Computed values

Formula	Space group	System	Functional	Remark	Result
tetragonal ScInN2	P4/mmm	(110) surface, film thickness 6.8 Å	DFT-PBE	doubtful: it includes the strain energy of another functional's geometry	surface energy 0.83 J/m2
monoclinic TaNbAs2O10	Pm	-	DFT-PBE	-	lattice constant a 4.434 Å; lattice constant b 3.823 Å; lattice constant c 11.54 Å
orthorhombic TaNbN2	Imm2	(100) surface, film thickness 4.4 Å	DFT-PBE	-	density of states within about 0.2 eV of the Fermi level 0.850 states/eV per atom
GaBSb2	R3m	-	DFT (r2SCAN)	-	lattice constant a 4.021 Å; lattice constant c 20.03 Å
orthorhombic Si2CGe	Pmn21	(100) surface, film thickness 8.6 Å	DFT-PBE	-	mean distance to the nearest neighbour 2.007 Å; distance between the film's outermost nuclei 8.215 Å; shortest distance between two atoms 1.810 Å
GaAlN2	Pmc21	-	DFT-PBEsol	-	volume 10.9 Å³/atom
ilmenite-type MgTiO3	-	(11-20) surface, film thickness 5.1 Å	LDA+U	-	electron affinity 3.49 eV
trigonal InGa2Sb3	P3m1	(11-20) surface, film thickness 6.6 Å	revPBE+D3	-	electron affinity 4.27 eV
rhombohedral ZrTaC2	R-3m	neutral Zr-on-Ta antisite, 28-atom supercell	rSCAN	-	density of states within about 0.4 eV of the Fermi level 0.255 states/eV per atom
orthorhombic Y4SeSTe4	Imm2	substitutional Bi on the Te site (site 1 of 2), on 1 of 12 sublattice sites	DFT (r2SCAN)	-	substitution energy 2.34 eV
monoclinic CoNi3Si4	Pm	-	DFT (r2SCAN)	-	volume 11.8 Å³/atom
BaPtSb	P-6m2	-	DFT-PBE	doubtful	density of states within about 0.4 eV of the Fermi level 0.586 states/eV per atom
cubic SnOS	P213	(001) surface, film thickness 8.6 Å	DFT-PBEsol	-	mean distance to the nearest neighbour 2.140 Å; distance between the film's outermost nuclei 8.703 Å; shortest distance between two atoms 1.953 Å
monoclinic Sn2S3Se	Pm	-	PBE+D3(BJ)	-	computed smallest direct gap 0.795 eV
orthorhombic Au3In	Pmmn	(100) surface, film thickness 4.7 Å	DFT-PBEsol	-	work function 4.79 eV
monoclinic Au3Cd2	C2/m	(001) surface, film thickness 9.5 Å	DFT-PBEsol	-	mean distance to the nearest neighbour 2.754 Å; distance between the film's outermost nuclei 7.851 Å; shortest distance between two atoms 2.721 Å